crystal; space group; case; theory; remark; Seebeck coefficient at 900 K (doping 1e+18 per cm³) [μV/K]; Seebeck coefficient at 900 K (doping 1e+19 per cm³) [μV/K]; Seebeck coefficient at 900 K (doping 1e+20 per cm³) [μV/K]; Seebeck coefficient at 900 K (doping 1e+21 per cm³) [μV/K]
platinum(II) sulfate (PtSO4); P42/m; holes in the valence band; r2SCAN + SOC; -; 845; 646; 448; 250
Mg6O8Ti; Fm-3m; negative charge carriers (e⁻); HSE06 + SOC; -; -871; -673; -474; -275
B2H11LiN2; P21/c; holes in the valence band; r2SCAN + SOC; -; 833; 634; 436; 235
SeTe2; P63mc; holes in the valence band; r2SCAN + SOC; The undoped crystal's own electrons and holes change the coefficient by 10 μV/K or more up to 10¹⁹ per cm³ at 600 K and up to 10²⁰ at 900 K, and the second set's often at heavier doping and lower temperature too. Those values, of which some even have their sign reversed, hang on the gap, and on giving electrons and holes the same relaxation time. r2SCAN usually makes a gap too narrow. HSE06 gives these bands a gap of 0.41 eV; -25; 57; 313; 165